Compound, Symmetry, Method, Remark, Enthalpy of formation [eV per atom], experiment
TaMo2Ga, P4/mmm, GGA-PBEsol, -, -0.08, -
Na2HfF6, #189, BLYP, -, -3.48, -
VNbC2, #166, AM05, -, -0.53, -
LaNiAuGa, #160, r²SCAN, -, -0.59, -
Ba2Ca4HfO8, #139, GGA-PBEsol, -, -2.92, -
TiZn2Ge, #123, HSE06, -, -0.30, -
CoBiTe, #31, mBEEF, -, -0.16, -
La3Hg2, #139, HSE06, -, -0.46, -
AgLaZnIn2, #107, HSE06, -, -0.44, -
Ta3Ti2, #139, r²SCAN, -, 0.11, -
CsTlY2Se4, #187, PET-OMAD-S (machine-learned potential), -, -1.57, -
MgMn5SSe5, #8, HSE06, not the ground state, -1.08, -
hexagonal MgB2, -, r2SCAN-L, -, -0.19, formation enthalpy = -0.192 eV/atom (298 K)
V3MoN4, #187, SOGGA11, -, -1.02, -
Lu4SiGe3O14, R-3m, GGA-PBEsol, -, -2.82, -
W6Ge2P, #189, r2SCAN-L, doubtful: it includes the strain energy of another functional's geometry, 0.21, -